## single O-for-Co substitution 0.1 Å under the mixed Co–Si termination of CoSi(100), O moves off-site on relaxation
BEEF-vdW on rescaled rev-vdW-DF2 geometries results
remark: the same calculation in rev-vdW-DF2 missed its lab check on pure metals; the clean slab may be magnetic
substitution energy (O taken from gaseous H2O minus H2, Co returned to ferromagnetic solid Co): 0.01 eV

## one Na atom on free-standing monolayer 1H-WS2 with a vacancy of one W and three of its S neighbours (cut from the upper face)
rev-vdW-DF2 on r²SCAN+rVV10 geometries results
remark: not checked against measurements
barrier to pass through the sheet from where it lands (from above): 1.69 eV
barrier to pass through the sheet from where it lands (from below): 1.70 eV

## gas-phase reaction TiCl4(NH3) → TiCl4 + NH3
CCSD(T)//PBE0-D3(BJ) results
remark: not checked against measurements
bond dissociation enthalpy at 298 K: 65.6 kJ/mol

## amorphous InGaZnO4 of low density (5.53 g/cm³), Zn atom (bonded to 3 O and 1 H; to 4 O without the defect; 1.76 Å from the defect) at an O vacancy holding two H (charge 0; as two H on metals; the missing O was bonded to 1 In and 2 Ga; nearest metals Ga at 1.6 Å, In at 2.2 Å, Ga at 2.5 Å, Zn at 2.9 Å and Ga at 3.6 Å)
r2SCAN results
remark: such values missed their lab check; a learned potential made the glass; the sign means little, as η is near 1
quadrupole coupling C_Q of ⁶⁷Zn: 12.9 MHz
field-gradient asymmetry η: 0.97

## nitrogen incorporated in place of oxygen in an amorphous In-Zn-O network (In-to-Zn ratio of 1 to 3), O site, originally CN = 4 with r(Zn–O) = 1.92, 2.15 Å and r(In–O) = 2.17, 2.43 Å
DD-PBE0 results
remark: a learned potential made the glass; not checked against measurements, and a related check on crystals missed; one site in one model; includes a lasting rearrangement of the glass
transition level below conduction band (+1/-1): 1.07 eV
transition level above valence band (+1/-1): 1.71 eV

## indium monophosphide (#216), ordered substitutional alloy with S occupying 1/8 of the P sites, charge-neutral In$_{8}$P$_{7}$S cell with F-43m symmetry, sheared on the (111) plane in the [11-2] direction, remaining stresses relaxed to zero
r2SCAN results
true shear stress (at 42% shear strain): 3.09 GPa
true shear stress (at 43.9% shear strain): 3.11 GPa
true shear stress (at 45.5% shear strain): 3.10 GPa
true shear stress (at 47.2% shear strain): 3.00 GPa
true shear stress (at 49% shear strain): 2.80 GPa

## polar o-phase (Pca21) HfO$_{2}$ (001) film with 12 layers of metal ions and vacuum on both sides, polarized along c, with OH⁻ and H⁺ bound to the positive and negative surfaces respectively, each at a coverage of 1 per 26 Å²
r²SCAN+rVV10 results
remark: not checked against measurements
spacing between cation layers 1 and 2 (counted from the polarization's positive face): 2.419 Å
spacing between cation layers 2 and 3 (counted from the polarization's positive face): 2.503 Å
spacing between cation layers 3 and 4 (counted from the polarization's positive face): 2.505 Å
spacing between cation layers 4 and 5 (counted from the polarization's positive face): 2.511 Å
spacing between cation layers 5 and 6 (counted from the polarization's positive face): 2.511 Å
spacing between cation layers 6 and 7 (counted from the polarization's positive face): 2.512 Å

## Ir (Fm-3m), B step (close-packed, with a triangular microfacet) on the (111) surface, unreconstructed, one layer high
PBEsol results
remark: not checked against measurements; not resolved from the numerical error
step-step repulsion coefficient A (in an energy per length of A/w² for terraces of width w): 499 meV Å

## hafnon (hafnium(IV) silicate), complex formed by nitrogen at the oxygen position and hydrogen at an interstitial site, charge +2, C1 symmetry, local vibrational mode: the highest of 4, mainly a stretch of N-H
r2SCAN results
harmonic wavenumber: 3284 cm-1
harmonic wavenumber (D in place of the defect's H): 2395 cm-1
harmonic wavenumber (¹⁵N in place of ¹⁴N at the defect's N): 3277 cm-1

## polar orthorhombic (Pca21) HfO2 with La on 6.25% of the cation sites and Ta on 6.25% of the cation sites, stress-free, one quasi-random Hf28La2Ta2O64 cell
HSE06 results
remark: not checked against measurements
lattice constant a: 5.272 Å
lattice constant b: 5.072 Å
lattice constant c: 5.096 Å

## LaF3(0001), reaction La(acac)* + F* + Hacac(g) → La(acac)2* + HF(g) at a top La atom (originally bonded to 9 F), 1.33 nm² cell
r²SCAN+rVV10 results
remark: not checked against measurements; a state may be metastable
reaction energy of the ligand's uptake: 0.11 eV

## bixbyite diindium trioxide, complex formed by nitrogen at the oxygen position and nitrogen at the oxygen position, charge +3, spin 1/2, about C1 symmetry, nucleus: In with 5 O at 2.09 to 2.18 Å, 3.58 Å from the atom with the most spin
PBEsol on HSE06 geometries results
quadrupole coupling eQVzz/h of ¹¹⁵In: 302 MHz
net spin on the atom (in its Voronoi cell): 0.006 electrons

## uncharged aqueous species [Cu(NH$_{2}$OH)(OH)], linear, singlet, ligand bound by 1 amine N, protonated at O on N; ligand, in any protonation state: hydroxylamine
ωB97M-V/SMD//B3LYP-D4 with no outer waters results
Wiberg bond order from Cu to the ligand's amine N: 0.26
Wiberg bond order from Cu to hydroxide: 0.31

## baddeleyite (zirconium(IV) oxide), complex formed by an oxygen-site vacancy and an oxygen-site vacancy, charge -1, spin 1/2, on the O site with 4 Zr at a mean 2.21 Å and the O site with 4 Zr at a mean 2.21 Å, about Ci symmetry, nucleus: Zr with 6 O at 2.05 to 2.29 Å, 3.36 Å from the atom with the most spin, mean of 2 alike
PBEsol on HSE06 geometries results
remark: hardly checked against measurements for such a metal; the orbital term is left out, and may be large; the isotropic part lacks core polarization
axial ⁹¹Zr hyperfine coupling b (A∥ = a + 2b): -3.60 MHz

## a free-standing (001) film of 6 cation layers cut from monoclinic (P21/c) Hf0.5Zr0.5O2, Hf and Zr in alternate planes, at -3% biaxial strain, bare
r²SCAN+rVV10 results
remark: not checked against measurements
in-plane stress along the cell's 4.96 Å edge (of the equally strained bulk crystal, positive if tensile): -14.09 GPa
in-plane stress perpendicular to the cell's 4.96 Å edge (of the equally strained bulk crystal, positive if tensile): -12.15 GPa
in-plane shear stress magnitude along the cell's 4.96 Å edge (of the equally strained bulk crystal): 0.01 GPa
surface stress along the cell's 4.96 Å edge (positive if tensile): 4.23 N/m
surface stress perpendicular to the cell's 4.96 Å edge (positive if tensile): 5.48 N/m
magnitude of the shear surface stress along the cell's 4.96 Å edge: 5.32 N/m

## CH$_{3}$CH(CH$_{3}$)CH$_{3}$/Ru(10-15)
detailed balance with unit sticking on optB88-vdW//rev-vdW-DF2 results
remark: the same calculation in rev-vdW-DF2 missed its lab check on binding energies
log10 of the desorption rate constant in s⁻¹ (200 °C): 8.2
log10 of the desorption rate constant in s⁻¹ (300 °C): 9.5
log10 of the desorption rate constant in s⁻¹ (400 °C): 10.4

## silicon-doped tetragonal-phase ZrO$_{2}$ (P42/nmc), doping level 6.25% of cation sites, epitaxial constraint: polar phase (111), biaxial strain -3%, orientation of lowest energy for this phase, 1 SQS, Zr$_{30}$Si$_{2}$O$_{64}$
r²SCAN+rVV10 results
remark: the tetragonal cell is distorted, and is tetragonal only on average
mean Born effective charge of Si: 3.91 e
mean Born effective charge of Zr: 5.35 e
mean Born effective charge of O: -2.63 e

## AlH(CH$_{3}$)$_{2}$Cl* → AlH(CH$_{3}$)$_{2}$* + Cl* on Al/Rh-terminated RhAl(110)
RPBE//rev-vdW-DF2 results
remark: this method puts whole depositions too far uphill; a bond is so stretched that an adsorbate may be little more than its pieces
reaction energy (each species adsorbed separately): -0.02 eV

## reaction Ir(CH$_{2}$CCH$_{2}$)(CO)$_{3}$* → Ir(CO)$_{3}$* + CH$_{2}$CCH$_{2}$* on Si-terminated IrSi(011) (axes b < a < c)
rev-vdW-DF2 results
remark: this method missed its lab check
activation barrier from the adsorbed reactant: 0.67 eV

## columbium carbide (#225), γ-line for a rigid shift of 1/2[110] on the (001) plane
PBEsol on r²SCAN geometries results
remark: not checked against measurements
unstable stacking fault energy (relaxed only along the normal): 2398 mJ/m²

## conversion of adsorbed Ni(tmeda)Cl₂ and adsorbed AlCl₃ to adsorbed Ni(tmeda)Cl and adsorbed AlCl₄ on the Al/Ni termination of NiAl(110), tmeda: tetramethylethylenediamine
rev-vdW-DF2 results
remark: this method missed its lab check; the path may rise further; a lower minimum lies just before the saddle; only an estimate, as no saddle converged; further bonds break past the saddle
activation barrier from the separately adsorbed reactants: 0.37 eV

## amorphous indium gallium oxide with an atomic In:Ga ratio of 3:1, O atom (neighbours In at 2.07 Å (which has 5 O), In at 2.09 Å (6 O), In at 2.14 Å (5 O); 3.36 Å from the defect) at an O vacancy (charge +1; the missing O was bonded to 1 In and 2 Ga; nearest metals Ga at 1.7 Å, In at 2.1 Å, Ga at 2.1 Å, Ga at 3.2 Å and In at 3.2 Å)
r2SCAN results
remark: not checked against measurements; a learned potential made the glass; this form is never the stable one in HSE06
isotropic ¹⁷O hyperfine coupling: -48.2 MHz
principal ¹⁷O hyperfine value (smallest in size): -37.4 MHz
principal ¹⁷O hyperfine value (middle in size): -37.7 MHz
principal ¹⁷O hyperfine value (largest in size): -69.4 MHz

## diamond cubic elemental silicon, substitutional manganese, charge 0, spin 3/2, about C3v symmetry, nucleus: Mn with 4 Si at 2.42 to 2.48 Å, part of the defect and with the most spin
DD-PBE0 on HSE06 geometries results
remark: not checked against measurements; may be spin-contaminated; rough, as it's sensitive to the k-mesh
quadrupole coupling eQVzz/h of ⁵⁵Mn: -67.9 MHz

## a-InGaZnO (In:Ga:Zn = 2:1:1), O atom (bonded to 3 In; 3.27 Å from the defect) at an O vacancy holding one H (charge +1; as H on metal; the missing O was bonded to 1 In, 1 Ga and 1 Zn; nearest metals Ga at 1.8 Å, In at 2.3 Å, Zn at 2.6 Å, Ga at 3.3 Å and Zn at 3.5 Å)
r2SCAN results
remark: such values missed their lab check; a learned potential made the glass
quadrupole coupling C_Q of ¹⁷O: 4.47 MHz
field-gradient asymmetry η: 0.64